Relaxed structures from a DFT study of an ordered monolayer of the amine C10H6F17N (R-NH2 → RNH2*, R = 1H,1H,2H,2H-perfluorodecyl) on bare Cu(100)

They can include metastable forms, forms that only their symmetry keeps from distorting, and reference structures, such as a clean host or a free molecule. Many lattices were held, and may come from another functional. Learned potentials proposed many of the starting structures, and made any amorphous part.

A slab (10 C, 20 Cu, 17 F, 6 H and 1 N atoms), relaxed in rev-vdW-DF2 with the first 10 atoms held:
54
Lattice="-5.035 2.5175 0 -2.5175 -5.035 0 0 0 42" pbc="T T F"
Cu -3.776 -3.776 1
Cu -6.294 -1.259 1
Cu -3.776 -1.259 1
Cu -1.259 -1.259 1
Cu -3.776 1.259 1
Cu -5.035 -2.518 2.78
Cu -2.518 -2.518 2.78
Cu -5.035 0 2.78
Cu -2.518 0 2.78
Cu 0 0 2.78
Cu -3.787 -3.756 4.626
Cu -6.283 -1.28 4.626
Cu -3.801 -1.271 4.622
Cu -1.256 -1.26 4.583
Cu -3.758 1.273 4.63
Cu -2.477 -2.529 6.373
Cu -5.033 0.041 6.389
Cu -2.524 -0.043 6.353
Cu -0.032 0.007 6.394
Cu -5.051 -2.5 6.553
H -2.079 0.434 8.575
N -4.766 -2.524 8.691
H -3.786 -2.218 8.747
H -5.336 -1.803 9.146
C -2.43 1.187 9.31
H -3.509 1.021 9.452
F -1.16 -1.284 10.091
H -3.111 -3.777 10.477
C -4.174 -4.041 10.621
C -1.715 -0.457 11.057
F -3.034 -0.861 11.205
H -4.572 -3.41 11.431
F -5.696 -0.553 12.066
F -4.662 2.029 12.155
C -0.96 -0.733 12.394
C -1.101 -2.17 12.999
F -2.423 -2.402 13.244
F -1.406 0.167 13.321
F -5.048 -2.229 14.053
F -4.02 0.335 14.103
C -5.346 0.118 14.341
C -5.505 -1.317 14.961
F -6.831 -1.541 15.19
F -0.757 -1.493 15.256
F -4.418 -3.889 16.051
F -3.401 -1.325 16.09
C -4.732 -1.535 16.313
C -4.898 -2.964 16.93
F -5.179 -0.63 17.23
F -3.705 1.829 17.156
F -2.831 -2.962 18.167
C -4.156 -3.192 18.29
F -1.822 0.551 18.652
F -4.656 -2.395 19.256

A slab (10 C, 20 Cu, 17 F, 6 H and 1 N atoms), relaxed in rev-vdW-DF2 with the first 10 atoms held:
54
Lattice="-5.035 2.5175 0 -2.5175 -5.035 0 0 0 42" pbc="T T F"
Cu -3.776 -3.776 1
Cu -6.294 -1.259 1
Cu -3.776 -1.259 1
Cu -1.259 -1.259 1
Cu -3.776 1.259 1
Cu -5.035 -2.518 2.78
Cu -2.518 -2.518 2.78
Cu -5.035 0 2.78
Cu -2.518 0 2.78
Cu 0 0 2.78
Cu -3.789 -3.755 4.627
Cu -6.28 -1.277 4.628
Cu -3.802 -1.271 4.625
Cu -1.258 -1.263 4.583
Cu -3.757 1.268 4.627
Cu -2.477 -2.522 6.379
Cu -5.03 0.038 6.404
Cu -2.529 -0.042 6.367
Cu -0.036 0.001 6.368
Cu -5.025 -2.5 6.558
H -3.863 -4.322 8.654
N -5.122 -2.659 8.702
H -6.04 -3.109 8.809
H -5.189 -1.724 9.119
C -4.061 -3.468 9.328
H -3.141 -2.862 9.356
F -0.79 -1.027 10.288
C -4.432 -3.994 10.723
H -2.904 0.553 10.684
C -0.913 0.009 11.204
F -7.206 -1.944 11.325
H -4.485 -3.184 11.469
F -5.186 -0.171 12.301
F -2.521 -1.244 12.392
C -1.307 -0.624 12.575
C -5.35 0.852 13.196
F -4.147 1.472 13.382
F -1.469 0.4 13.467
F -4.674 -1.831 14.33
F -1.983 -2.887 14.387
C -5.815 0.248 14.574
C -4.824 -0.794 15.205
F -3.619 -0.182 15.387
F -0.934 -1.242 15.456
F -4.131 -3.463 16.377
F -6.485 -2.021 16.405
C -5.291 -1.384 16.588
C -4.292 -2.408 17.225
F -3.085 -1.798 17.418
F -5.461 -0.361 17.473
F -3.406 1.419 18.526
C -4.728 -2.993 18.61
F -3.795 -3.897 18.991
F -4.8 -2.024 19.547

A slab (10 C, 20 Cu, 17 F, 6 H and 1 N atoms), relaxed in rev-vdW-DF2 with the first 10 atoms held:
54
Lattice="-5.035 2.5175 0 -2.5175 -5.035 0 0 0 42" pbc="T T F"
Cu -3.776 -3.776 1
Cu -6.294 -1.259 1
Cu -3.776 -1.259 1
Cu -1.259 -1.259 1
Cu -3.776 1.259 1
Cu -5.035 -2.518 2.78
Cu -2.518 -2.518 2.78
Cu -5.035 0 2.78
Cu -2.518 0 2.78
Cu 0 0 2.78
Cu -3.773 -3.778 4.582
Cu -1.248 -1.28 4.63
Cu -6.277 -1.245 4.624
Cu -3.786 -1.235 4.626
Cu -3.803 1.245 4.628
Cu -2.51 -4.994 6.396
Cu -5.042 -2.558 6.353
Cu -2.558 -2.511 6.39
Cu -2.474 -0.002 6.379
Cu -5.046 0.032 6.562
H -5.017 -1.407 8.576
N -5.002 -0.381 8.654
H -2.934 -0.102 8.822
H -5.882 -0.109 9.105
H -4.27 2.11 9.054
C -3.829 0.023 9.462
C -3.901 1.487 9.892
H -5.405 -3.208 10.161
H -3.697 -0.624 10.346
F -2.786 -3.574 10.731
F -1.081 -1.109 10.797
C -4.786 1.693 11.105
C -2.225 -4.406 11.676
F -5.942 -1.546 11.818
F -4.417 0.832 12.11
F -3.382 -1.852 12.739
F -1.758 0.563 12.861
C -2.952 -4.179 13.048
C -2.837 -2.726 13.637
F -1.515 -2.438 13.795
F -7.46 -2.519 13.964
F -4.013 -0.21 14.763
F -4.876 -2.821 14.873
C -3.55 -2.534 15.028
C -3.428 -1.088 15.627
F -2.103 -0.777 15.75
F -3 -3.408 15.917
F -4.563 1.443 16.83
F -5.42 -1.203 16.946
C -4.091 -0.908 17.036
C -3.982 0.531 17.638
F -2.69 0.874 17.837
F -3.5 -1.756 17.926
F -4.62 0.541 18.829

A slab (10 C, 24 Cu, 17 F, 6 H and 1 N atoms), relaxed in rev-vdW-DF2 with the first 12 atoms held:
58
Lattice="-5.035 5.035 0 -2.5175 -5.035 0 0 0 42" pbc="T T F"
Cu -3.776 -1.259 1
Cu -1.259 -1.259 1
Cu -6.294 1.259 1
Cu -3.776 1.259 1
Cu -1.259 1.259 1
Cu -3.776 3.776 1
Cu -2.518 -2.517 2.78
Cu -5.035 0 2.78
Cu -2.518 0 2.78
Cu 0 0 2.78
Cu -5.035 2.518 2.78
Cu -2.518 2.518 2.78
Cu -3.793 -3.758 4.644
Cu -6.275 -1.275 4.638
Cu -3.793 -1.274 4.64
Cu -1.256 -1.25 4.598
Cu -6.296 1.249 4.597
Cu -3.754 1.271 4.638
Cu -2.482 -2.535 6.401
Cu -5.037 0.045 6.399
Cu -2.519 -0.045 6.404
Cu -0.001 -0.002 6.403
Cu -5.058 2.531 6.386
Cu -5.004 -2.522 6.587
N -2.74 2.641 8.68
H -3.764 2.721 8.746
H -2.739 -3.503 8.841
H -4.891 -1.486 8.989
H -2.533 0.596 9.106
C -2.277 1.561 9.582
C -3.284 -3.379 9.8
F -0.372 -0.665 10.146
H -3.014 -2.395 10.216
F -5.508 0.42 10.294
H -2.795 1.62 10.553
C -2.817 -4.457 10.752
C -6.396 0.758 11.295
F -6.197 2.073 11.595
F -1.123 0.52 11.869
F -4.003 -1.088 12.015
F -4.041 3.687 12.411
C -6.073 -0.082 12.581
F -3.943 1.013 12.739
C -4.54 -0.202 12.911
F -6.711 0.495 13.637
F -2.106 -1.584 13.693
C -4.232 -0.688 14.373
F -4.886 -1.872 14.571
C -2.708 -0.89 14.698
F -2.127 0.342 14.789
F -4.711 0.244 15.246
F -5.125 3.29 15.586
F -2.683 -2.996 15.802
C -2.45 -1.675 16.031
C -0.989 -1.544 16.58
F -3.301 -1.238 17.005
F -0.784 -0.328 17.122
F -5.83 2.555 17.535

A slab (10 C, 24 Cu, 17 F, 6 H and 1 N atoms), relaxed in rev-vdW-DF2 with the first 12 atoms held:
58
Lattice="5.035 0 0 0 7.5525 0 0 0 42" pbc="T T F"
Cu 1.259 1.259 1
Cu 3.776 1.259 1
Cu 1.259 3.776 1
Cu 3.776 3.776 1
Cu 1.259 6.294 1
Cu 3.776 6.294 1
Cu 0 0 2.78
Cu 2.518 0 2.78
Cu 0 2.518 2.78
Cu 2.518 2.518 2.78
Cu 0 5.035 2.78
Cu 2.518 5.035 2.78
Cu 1.258 1.255 4.608
Cu 3.78 1.256 4.612
Cu 1.274 3.79 4.638
Cu 3.761 3.79 4.644
Cu 1.273 6.284 4.645
Cu 3.762 6.285 4.647
Cu 0.002 0.003 6.426
Cu 2.518 0.026 6.412
Cu 0.009 2.514 6.398
Cu 2.516 2.496 6.392
Cu 5.034 5.036 6.382
Cu 2.496 5.019 6.613
H 2.786 2.611 8.731
N 2.642 5.216 8.741
H 4.609 4.529 8.755
H 2.834 6.223 8.814
H 1.744 5.061 9.214
C 3.724 4.461 9.418
H 4.316 2.387 9.598
C 3.388 2.978 9.589
F 1.428 0.773 10.2
H 3.988 4.909 10.391
F 3.524 0.491 10.87
C 2.65 2.7 10.876
F 1.423 3.367 10.895
C 2.363 1.18 11.121
F 3.369 3.177 11.948
F 0.617 6.402 11.925
F 2.739 6.141 12.517
C 1.86 0.802 12.559
F 0.708 1.5 12.789
C 1.588 6.822 12.794
F 2.806 1.185 13.463
F 4.817 4.577 13.739
F 1.938 4.219 14.128
C 1.135 6.468 14.263
C 0.846 4.943 14.51
F 5.03 7.169 14.534
F 2.116 6.856 15.128
F 4.036 2.755 15.564
F 1.121 2.248 15.847
C 0.526 4.574 16
C 0.126 3.077 16.235
F 4.528 5.347 16.445
F 1.626 4.814 16.77
F 4.94 2.902 17.557

A slab (10 C, 24 Cu, 17 F, 6 H and 1 N atoms), relaxed in rev-vdW-DF2 with the first 12 atoms held:
58
Lattice="2.5175 7.5525 0 -5.035 0 0 0 0 42" pbc="T T F"
Cu -3.776 1.259 1
Cu -1.259 1.259 1
Cu -1.259 3.776 1
Cu 1.259 3.776 1
Cu -1.259 6.294 1
Cu 1.259 6.294 1
Cu -2.518 0 2.78
Cu 0 0 2.78
Cu -2.518 2.518 2.78
Cu 0 2.518 2.78
Cu -2.517 5.035 2.78
Cu 0 5.035 2.78
Cu -3.79 1.272 4.645
Cu -1.242 1.268 4.647
Cu -1.24 3.765 4.644
Cu -1.26 6.296 4.615
Cu 1.255 6.292 4.614
Cu 1.242 3.767 4.652
Cu -2.521 0.015 6.426
Cu -2.505 2.519 6.385
Cu -2.517 5.02 6.416
Cu -0.008 5.08 6.414
Cu -2.521 7.509 6.396
Cu -0.003 2.545 6.596
H -4.548 1.242 8.69
N 0.156 2.217 8.699
H -3.037 3.188 8.902
H 0.132 4.906 8.904
H -0.778 2.194 9.126
C -3.951 3.039 9.509
F -2.629 5.743 9.654
C 0.454 4.392 9.834
F 0.265 7.336 10.26
H -3.676 2.521 10.443
H -0.433 4.263 10.475
C 1.446 5.29 10.541
C 0.792 6.526 11.24
F -4.727 0.159 11.359
F -2.905 4.589 11.527
F -0.973 2.214 11.813
F -0.212 6.061 12.044
C 1.741 7.395 12.121
F -2.744 1.155 12.59
C -1.388 1.208 12.65
F 2.136 6.647 13.192
F -0.308 3.852 13.856
F -2.486 3.449 14.002
C -0.987 1.585 14.122
F 0.342 1.351 14.304
C -1.259 3.09 14.476
F -1.706 0.793 14.971
F -1.824 5.687 15.637
C -1.222 3.395 16.014
F 0.29 5.265 16.079
C -0.982 4.904 16.351
F -0.225 2.675 16.606
F -2.414 3.026 16.559
F -1.213 5.1 17.667

A slab (10 C, 28 Cu, 17 F, 6 H and 1 N atoms), relaxed in rev-vdW-DF2 with the first 14 atoms held:
62
Lattice="-7.5525 2.5175 0 -2.5175 -5.035 0 0 0 42" pbc="T T F"
Cu -3.776 -3.776 1
Cu -8.811 -1.259 1
Cu -6.294 -1.259 1
Cu -3.776 -1.259 1
Cu -1.259 -1.259 1
Cu -6.294 1.259 1
Cu -3.776 1.259 1
Cu -7.553 -2.517 2.78
Cu -5.035 -2.518 2.78
Cu -2.518 -2.518 2.78
Cu -7.553 0 2.78
Cu -5.035 0 2.78
Cu -2.518 0 2.78
Cu 0 0 2.78
Cu -6.295 -1.25 4.616
Cu -3.779 -1.266 4.613
Cu -3.778 1.259 4.612
Cu -3.76 -3.793 4.66
Cu -8.829 -1.273 4.655
Cu -1.237 -1.246 4.654
Cu -6.309 1.275 4.66
Cu -7.506 -2.532 6.41
Cu -5.019 -2.511 6.431
Cu -2.514 -2.476 6.417
Cu -7.555 -0.041 6.433
Cu -5.051 -0.007 6.433
Cu -2.563 0.011 6.404
Cu -0.028 -0.011 6.61
N -9.813 -2.429 8.711
H -8.862 -2.036 8.749
H -2.456 -0.035 8.793
H -3.338 -3.174 9.028
H -7.218 1.649 9.079
C -3.162 -4.128 9.557
F -4.935 0.007 9.829
C -1.97 0.176 9.769
F -5.79 -2.87 9.957
H -1.8 -0.788 10.278
H -2.696 -3.908 10.533
C -5.438 -4.036 10.611
C -4.235 0.241 10.985
F -7.254 0.083 11.192
F -8.054 -2.855 11.474
F -3.874 -0.964 11.528
F -4.826 -3.664 11.795
C -5.184 0.964 12.004
C -6.511 0.188 12.344
F -1.889 -2.651 12.703
F -6.189 -1.058 12.782
F -0.234 -0.412 12.952
F -4.507 1.164 13.168
C -7.406 0.884 13.438
C -8.7 0.084 13.832
F -4.163 -2.667 14.22
F -8.324 -1.118 14.355
F -2.459 -0.506 14.383
F -6.669 1.061 14.569
C -2.06 -1.71 14.884
C -3.358 -2.487 15.285
F -3.058 -3.689 15.824
F -1.345 -1.508 16.028
F -4.02 -1.753 16.208

A slab (10 C, 28 Cu, 17 F, 6 H and 1 N atoms), relaxed in rev-vdW-DF2 with the first 14 atoms held:
62
Lattice="-7.5525 2.5175 0 -2.5175 -5.035 0 0 0 42" pbc="T T F"
Cu -3.776 -3.776 1
Cu -8.811 -1.259 1
Cu -6.294 -1.259 1
Cu -3.776 -1.259 1
Cu -1.259 -1.259 1
Cu -6.294 1.259 1
Cu -3.776 1.259 1
Cu -7.553 -2.517 2.78
Cu -5.035 -2.518 2.78
Cu -2.518 -2.518 2.78
Cu -7.553 0 2.78
Cu -5.035 0 2.78
Cu -2.518 0 2.78
Cu 0 0 2.78
Cu -8.831 -1.275 4.648
Cu -6.293 -1.253 4.614
Cu -3.778 -1.265 4.619
Cu -3.779 1.257 4.613
Cu -3.766 -3.791 4.657
Cu -1.24 -1.241 4.66
Cu -6.311 1.273 4.657
Cu -7.512 -2.533 6.407
Cu -5.026 -2.509 6.434
Cu -2.514 -2.482 6.412
Cu -7.558 -0.045 6.417
Cu -5.054 -0.004 6.437
Cu -2.564 0.018 6.414
Cu -2.54 -5.022 6.607
N -9.828 -2.583 8.721
H -8.85 -2.896 8.776
H -2.396 0.136 8.935
H -8.337 0.635 8.921
H -2.298 -4.147 9.102
F -3.525 -2.046 9.511
C -0.612 -0.971 9.525
C -1.935 -0.284 9.852
C -2.928 -1.243 10.473
F -4.534 0.513 10.509
H -7.659 1.251 10.457
F -6.02 -1.66 10.611
H -1.764 0.55 10.554
F -2.298 -2.114 11.346
C -4.05 -0.518 11.278
C -5.263 -1.405 11.719
F -8.2 -1.739 12.029
F -4.778 -2.586 12.207
F -3.458 0.01 12.393
F -6.55 0.484 12.39
C -6.175 -0.758 12.829
C -7.467 -1.583 13.172
F -2.845 -4.486 13.436
F -7.07 -2.809 13.621
F -1.221 -2.216 13.869
F -5.45 -0.626 13.973
C -8.392 -0.944 14.273
C -9.686 -1.772 14.586
F -3.594 -2.458 15.144
F -6.801 2.053 15.098
F -7.679 -0.835 15.432
C -3.113 -3.629 15.613
F -4.151 -4.475 15.806
F -2.505 -3.411 16.798

A slab (10 C, 28 Cu, 17 F, 6 H and 1 N atoms), relaxed in rev-vdW-DF2 with the first 14 atoms held:
62
Lattice="-7.5525 2.5175 0 -2.5175 -5.035 0 0 0 42" pbc="T T F"
Cu -3.776 -3.776 1
Cu -8.811 -1.259 1
Cu -6.294 -1.259 1
Cu -3.776 -1.259 1
Cu -1.259 -1.259 1
Cu -6.294 1.259 1
Cu -3.776 1.259 1
Cu -7.553 -2.517 2.78
Cu -5.035 -2.518 2.78
Cu -2.518 -2.518 2.78
Cu -7.553 0 2.78
Cu -5.035 0 2.78
Cu -2.518 0 2.78
Cu 0 0 2.78
Cu -6.293 -1.252 4.615
Cu -3.777 -1.262 4.615
Cu -3.778 1.256 4.616
Cu -3.764 -3.795 4.657
Cu -8.831 -1.276 4.652
Cu -1.238 -1.239 4.652
Cu -6.307 1.274 4.657
Cu -7.509 -2.53 6.413
Cu -5.026 -2.513 6.421
Cu -2.515 -2.475 6.4
Cu -7.558 -0.042 6.414
Cu -5.049 -0.008 6.439
Cu -2.56 0.016 6.425
Cu -2.534 -5.026 6.611
N -7.333 2.363 8.718
H -4.074 -3.174 8.821
H -6.464 1.817 8.78
H -9.105 -0.729 8.972
H -0.527 -0.759 9.085
C -2.178 -3.96 9.54
C -3.568 -3.379 9.786
F -2.945 -1.067 9.84
F -5.783 -1.618 9.976
H -4.188 -4.099 10.345
H -9.232 -1.652 10.499
C -3.52 -2.096 10.578
F -4.896 0.718 10.729
C -4.933 -1.632 11.052
F -7.36 0.057 11.633
F -2.738 -2.241 11.71
C -5.002 -0.215 11.727
F -5.376 -2.583 11.932
F -8.369 -2.611 12.512
C -6.32 0.07 12.53
F -3.951 -0.065 12.586
F -0.805 0.087 12.776
C -6.343 1.431 13.306
F -6.504 -0.904 13.463
C -7.794 1.856 13.772
F -1.011 -1.767 13.963
F -5.534 1.302 14.397
F -4.189 -3.026 14.524
C -2.769 -4.876 15.106
F -9.293 -1.462 15.094
F -2.649 0.16 15.214
C -4.086 -4.074 15.369
F -7.629 1.809 16.142
F -4.066 -3.606 16.635
